Simulation summary

1. Co2NiCu (space group P3m1): vdW-DF-C09 average DOS within approximately ±0.2 eV of the Fermi level 0.789 states/eV per atom, ⟨vF⟩ 3.487 10⁵ m/s, spin polarization near the Fermi level -54.50 %, largest local spin magnetic moment μ_spin 1.562 μB
2. WIr2Ga, (110) film, about 10 Å thick, with Sn for the outermost Ga: hybrid DFT (HSE06) average DOS within approximately ±0.2 eV of the Fermi level 0.448 states/eV per atom